{"compound": "BaPdSn₃", "space_group": "I4mm, #107", "system": "spin-orbit: if heavy", "method": "the Boltzmann equation for a metal (on r2SCAN's electron-phonon coupling, with PBEsol's spin-orbit correction)", "phonon-limited resistivity at 300 K in r2SCAN, with any correction for spin-orbit coupling [μΩ cm]": 21.28, "phonon-limited resistivity at 300 K along the best direction [μΩ cm]": 18.74, "ratio of the highest to the lowest resistivity by direction": 1.56, "mean free path of electrons at 300 K in r2SCAN, with any correction for spin-orbit coupling [nm]": 10.1, "Drude lifetime of the electrons at 300 K in r2SCAN, with any correction for spin-orbit coupling [fs]": 11.7, "resistivity at 300 K of a square wire 8 nm wide in r2SCAN, with any correction for spin-orbit coupling [μΩ cm]": 40.0}
{"compound": "Rh₅Pt₂", "space_group": "C2/m, #12", "system": "spin-orbit: if heavy", "method": "the Boltzmann equation for a metal (on r2SCAN's electron-phonon coupling, with PBEsol's spin-orbit correction)", "phonon-limited resistivity at 300 K in r2SCAN, with any correction for spin-orbit coupling [μΩ cm]": 10.98, "phonon-limited resistivity at 300 K along the best direction [μΩ cm]": 10.29, "ratio of the highest to the lowest resistivity by direction": 1.19, "mean free path of electrons at 300 K in r2SCAN, with any correction for spin-orbit coupling [nm]": 4.8, "Drude lifetime of the electrons at 300 K in r2SCAN, with any correction for spin-orbit coupling [fs]": 9.6, "resistivity at 300 K of a square wire 8 nm wide in r2SCAN, with any correction for spin-orbit coupling [μΩ cm]": 16.7}
{"compound": "Sc5Sb4Te", "space_group": "C2/m", "system": "spin-orbit: if heavy", "method": "the Boltzmann equation for a metal (on r2SCAN's electron-phonon coupling, with PBEsol's spin-orbit correction)", "phonon-limited resistivity at 300 K in r2SCAN, with any correction for spin-orbit coupling [μΩ cm]": 20.31, "phonon-limited resistivity at 300 K along the best direction in r2SCAN, with any correction for spin-orbit coupling [μΩ cm]": 19.92, "ratio of the highest to the lowest resistivity by direction in r2SCAN, with any correction for spin-orbit coupling": 1.04, "mean free path of electrons at 300 K in r2SCAN, with any correction for spin-orbit coupling [nm]": 14.9, "Drude lifetime of the electrons at 300 K [fs]": 23.8, "resistivity at 300 K of a square wire 8 nm wide in r2SCAN, with any correction for spin-orbit coupling [μΩ cm]": 55.0}
{"compound": "BaMg3Zn2", "space_group": "P6/mmm", "system": "spin-orbit: if heavy", "method": "phonons alone in r2SCAN, at 300 K", "phonon-limited resistivity at 300 K in r2SCAN, with any correction for spin-orbit coupling [μΩ cm]": 22.46, "mean free path of electrons at 300 K in r2SCAN, with any correction for spin-orbit coupling [nm]": 6.1}
{"compound": "Sr₃Zn₄", "space_group": "Immm, #71", "system": "spin-orbit: if heavy", "method": "phonons alone in r2SCAN, at 300 K", "phonon-limited resistivity at 300 K in r2SCAN, with any correction for spin-orbit coupling [μΩ cm]": 42.80, "mean free path of electrons at 300 K in r2SCAN, with any correction for spin-orbit coupling [nm]": 4.3}
{"compound": "Pt₃Ag₄", "space_group": "R3̄m, #166", "system": "spin-orbit: if heavy", "method": "the Boltzmann equation for a metal (on r2SCAN's electron-phonon coupling, with PBEsol's spin-orbit correction)", "phonon-limited resistivity at 300 K in r2SCAN, with any correction for spin-orbit coupling [μΩ cm]": 5.50, "phonon-limited resistivity at 300 K along the best direction [μΩ cm]": 4.52, "ratio of the highest to the lowest resistivity by direction": 2.15, "mean free path of electrons at 300 K in r2SCAN, with any correction for spin-orbit coupling [nm]": 22.1, "Drude lifetime of the electrons at 300 K in r2SCAN, with any correction for spin-orbit coupling [fs]": 23.2, "resistivity at 300 K of a square wire 8 nm wide in r2SCAN, with any correction for spin-orbit coupling [μΩ cm]": 10.2}
{"compound": "Zr₄RhSi", "space_group": "Cmmm, #65", "system": "spin-orbit: if heavy", "method": "phonons alone in r2SCAN, at 300 K", "phonon-limited resistivity at 300 K in r2SCAN, with any correction for spin-orbit coupling [μΩ cm]": 179.59, "mean free path of electrons at 300 K in r2SCAN, with any correction for spin-orbit coupling [nm]": 1.7}
{"compound": "Ho₃RuC₄", "space_group": "C2/m, #12", "system": "spin-orbit: if heavy", "method": "phonons alone in r2SCAN, at 300 K", "phonon-limited resistivity at 300 K in r2SCAN, with any correction for spin-orbit coupling [μΩ cm]": 65.75, "mean free path of electrons at 300 K in r2SCAN, with any correction for spin-orbit coupling [nm]": 4.1}
{"compound": "Sc₃ZrO", "space_group": "C2/m, #12", "system": "spin-orbit: if heavy", "method": "phonons alone in r2SCAN, at 300 K", "phonon-limited resistivity at 300 K in r2SCAN, with any correction for spin-orbit coupling [μΩ cm]": 147.73, "mean free path of electrons at 300 K in r2SCAN, with any correction for spin-orbit coupling [nm]": 1.8}
{"compound": "Ti₄TaC₄", "space_group": "C2/m, #12", "system": "spin-orbit: if heavy", "method": "the Boltzmann equation for a metal (on r2SCAN's electron-phonon coupling, with PBEsol's spin-orbit correction)", "phonon-limited resistivity at 300 K in r2SCAN, with any correction for spin-orbit coupling [μΩ cm]": 21.39, "phonon-limited resistivity at 300 K along the best direction in r2SCAN, with any correction for spin-orbit coupling [μΩ cm]": 17.98, "ratio of the highest to the lowest resistivity by direction in r2SCAN, with any correction for spin-orbit coupling": 1.81, "mean free path of electrons at 300 K in r2SCAN, with any correction for spin-orbit coupling [nm]": 9.9, "Drude lifetime of the electrons at 300 K in r2SCAN, with any correction for spin-orbit coupling [fs]": 22.5, "resistivity at 300 K of a square wire 8 nm wide in r2SCAN, with any correction for spin-orbit coupling [μΩ cm]": 36.0}
{"compound": "NiAs-type scandium monotelluride", "system": "spin-orbit: if heavy", "method": "the Boltzmann equation for a metal (on r2SCAN's electron-phonon coupling, with PBEsol's spin-orbit correction)", "phonon-limited resistivity at 300 K in r2SCAN, with any correction for spin-orbit coupling [μΩ cm]": 43.62, "phonon-limited resistivity at 300 K along the best direction [μΩ cm]": 28.00, "ratio of the highest to the lowest resistivity by direction": 2.16, "mean free path of electrons at 300 K in r2SCAN, with any correction for spin-orbit coupling [nm]": 4.8, "Drude lifetime of the electrons at 300 K in r2SCAN, with any correction for spin-orbit coupling [fs]": 11.5, "resistivity at 300 K of a square wire 8 nm wide in r2SCAN, with any correction for spin-orbit coupling [μΩ cm]": 38.3}
{"compound": "SrCu₂", "space_group": "P6/mmm, #191", "system": "spin-orbit: if heavy", "method": "phonons alone in r2SCAN, at 300 K", "phonon-limited resistivity at 300 K in r2SCAN, with any correction for spin-orbit coupling [μΩ cm]": 7.71, "mean free path of electrons at 300 K in r2SCAN, with any correction for spin-orbit coupling [nm]": 19.6}
{"compound": "WRu₄Ga₃", "space_group": "Im3̄m, #229", "system": "spin-orbit: if heavy", "method": "the Boltzmann equation for a metal (on r2SCAN's electron-phonon coupling, with PBEsol's spin-orbit correction)", "phonon-limited resistivity at 300 K in r2SCAN, with any correction for spin-orbit coupling [μΩ cm]": 19.48, "phonon-limited resistivity at 300 K along the best direction [μΩ cm]": 19.48, "ratio of the highest to the lowest resistivity by direction": 1.00, "mean free path of electrons at 300 K in r2SCAN, with any correction for spin-orbit coupling [nm]": 8.1, "Drude lifetime of the electrons at 300 K in r2SCAN, with any correction for spin-orbit coupling [fs]": 14.6, "resistivity at 300 K of a square wire 8 nm wide in r2SCAN, with any correction for spin-orbit coupling [μΩ cm]": 29.0}
{"compound": "Hf₃ZnN", "space_group": "Cmcm, #63", "system": "spin-orbit: if heavy", "method": "the Boltzmann equation for a metal (on r2SCAN's electron-phonon coupling, with PBEsol's spin-orbit correction)", "phonon-limited resistivity at 300 K in r2SCAN, with any correction for spin-orbit coupling [μΩ cm]": 44.17, "phonon-limited resistivity at 300 K along the best direction [μΩ cm]": 24.03, "ratio of the highest to the lowest resistivity by direction": 3.55, "mean free path of electrons at 300 K in r2SCAN, with any correction for spin-orbit coupling [nm]": 3.4, "Drude lifetime of the electrons at 300 K in r2SCAN, with any correction for spin-orbit coupling [fs]": 7.5, "resistivity at 300 K of a square wire 8 nm wide in r2SCAN, with any correction for spin-orbit coupling [μΩ cm]": 29.5}
{"compound": "LiTi₄N₅", "space_group": "I4/m, #87", "system": "spin-orbit: if heavy", "method": "phonons alone in r2SCAN, at 300 K", "phonon-limited resistivity at 300 K in r2SCAN, with any correction for spin-orbit coupling [μΩ cm]": 29.65, "mean free path of electrons at 300 K in r2SCAN, with any correction for spin-orbit coupling [nm]": 4.8}
{"compound": "VRu₄Ga₃", "space_group": "R3̄m, #166", "system": "spin-orbit: if heavy", "method": "phonons alone in r2SCAN, at 300 K", "phonon-limited resistivity at 300 K in r2SCAN, with any correction for spin-orbit coupling [μΩ cm]": 20.79, "mean free path of electrons at 300 K in r2SCAN, with any correction for spin-orbit coupling [nm]": 6.7}
{"compound": "TiWB2", "space_group": "Pmc21", "system": "spin-orbit: if heavy", "method": "the Boltzmann equation for a metal (on r2SCAN's electron-phonon coupling, with PBEsol's spin-orbit correction)", "phonon-limited resistivity at 300 K in r2SCAN, with any correction for spin-orbit coupling [μΩ cm]": 15.37, "phonon-limited resistivity at 300 K along the best direction [μΩ cm]": 12.64, "ratio of the highest to the lowest resistivity by direction": 1.47, "mean free path of electrons at 300 K in r2SCAN, with any correction for spin-orbit coupling [nm]": 18.8, "Drude lifetime of the electrons at 300 K in r2SCAN, with any correction for spin-orbit coupling [fs]": 32.4, "resistivity at 300 K of a square wire 8 nm wide in r2SCAN, with any correction for spin-orbit coupling [μΩ cm]": 28.2}
{"compound": "W₂B (ditungsten boride)", "space_group": "I4/m, #87", "system": "spin-orbit: if heavy", "method": "the Boltzmann equation for a metal (on r2SCAN's electron-phonon coupling, with PBEsol's spin-orbit correction)", "phonon-limited resistivity at 300 K in r2SCAN, with any correction for spin-orbit coupling [μΩ cm]": 31.51, "phonon-limited resistivity at 300 K along the best direction [μΩ cm]": 28.08, "ratio of the highest to the lowest resistivity by direction": 1.19, "mean free path of electrons at 300 K in r2SCAN, with any correction for spin-orbit coupling [nm]": 4.0, "Drude lifetime of the electrons at 300 K in r2SCAN, with any correction for spin-orbit coupling [fs]": 6.4, "resistivity at 300 K of a square wire 8 nm wide in r2SCAN, with any correction for spin-orbit coupling [μΩ cm]": 40.7}
{"compound": "Ta₅SeS", "space_group": "I4mm, #107", "system": "spin-orbit: if heavy", "method": "the Boltzmann equation for a metal (on r2SCAN's electron-phonon coupling, with PBEsol's spin-orbit correction)", "phonon-limited resistivity at 300 K in r2SCAN, with any correction for spin-orbit coupling [μΩ cm]": 56.21, "phonon-limited resistivity at 300 K along the best direction [μΩ cm]": 41.72, "ratio of the highest to the lowest resistivity by direction": 4.41, "mean free path of electrons at 300 K in r2SCAN, with any correction for spin-orbit coupling [nm]": 4.0, "Drude lifetime of the electrons at 300 K in r2SCAN, with any correction for spin-orbit coupling [fs]": 7.9, "resistivity at 300 K of a square wire 8 nm wide in r2SCAN, with any correction for spin-orbit coupling [μΩ cm]": 56.1}
{"compound": "Y2IrGe", "space_group": "Amm2", "system": "spin-orbit: if heavy", "method": "the Boltzmann equation for a metal (on r2SCAN's electron-phonon coupling, with PBEsol's spin-orbit correction)", "phonon-limited resistivity at 300 K in r2SCAN, with any correction for spin-orbit coupling [μΩ cm]": 71.46, "phonon-limited resistivity at 300 K along the best direction in r2SCAN, with any correction for spin-orbit coupling [μΩ cm]": 49.64, "ratio of the highest to the lowest resistivity by direction in r2SCAN, with any correction for spin-orbit coupling": 4.02, "mean free path of electrons at 300 K in r2SCAN, with any correction for spin-orbit coupling [nm]": 3.6, "Drude lifetime of the electrons at 300 K in r2SCAN, with any correction for spin-orbit coupling [fs]": 7.7, "resistivity at 300 K of a square wire 8 nm wide in r2SCAN, with any correction for spin-orbit coupling [μΩ cm]": 66.4}
{"compound": "NbVGeC", "space_group": "P6₃mc, #186", "system": "spin-orbit: if heavy", "method": "phonons alone in r2SCAN, at 300 K", "phonon-limited resistivity at 300 K in r2SCAN, with any correction for spin-orbit coupling [μΩ cm]": 30.37, "mean free path of electrons at 300 K in r2SCAN, with any correction for spin-orbit coupling [nm]": 5.1}
{"compound": "Sc₂Nb₃Si₃", "space_group": "Cmcm, #63", "system": "spin-orbit: if heavy", "method": "phonons alone in r2SCAN, at 300 K", "phonon-limited resistivity at 300 K in r2SCAN, with any correction for spin-orbit coupling [μΩ cm]": 75.91, "mean free path of electrons at 300 K in r2SCAN, with any correction for spin-orbit coupling [nm]": 3.7}
{"compound": "Ti₂AlGe₃", "space_group": "Pmmn, #59", "system": "spin-orbit: if heavy", "method": "phonons alone in r2SCAN, at 300 K", "phonon-limited resistivity at 300 K in r2SCAN, with any correction for spin-orbit coupling [μΩ cm]": 25.28, "mean free path of electrons at 300 K in r2SCAN, with any correction for spin-orbit coupling [nm]": 9.3}
{"compound": "TaW₂", "space_group": "I4/mmm, #139", "system": "spin-orbit: if heavy", "method": "the Boltzmann equation for a metal (on r2SCAN's electron-phonon coupling, with PBEsol's spin-orbit correction)", "phonon-limited resistivity at 300 K in r2SCAN, with any correction for spin-orbit coupling [μΩ cm]": 5.64, "phonon-limited resistivity at 300 K along the best direction in r2SCAN, with any correction for spin-orbit coupling [μΩ cm]": 5.25, "ratio of the highest to the lowest resistivity by direction in r2SCAN, with any correction for spin-orbit coupling": 1.26, "mean free path of electrons at 300 K in r2SCAN, with any correction for spin-orbit coupling [nm]": 20.3, "Drude lifetime of the electrons at 300 K [fs]": 21.52, "resistivity at 300 K of a square wire 8 nm wide in r2SCAN, with any correction for spin-orbit coupling [μΩ cm]": 19.5}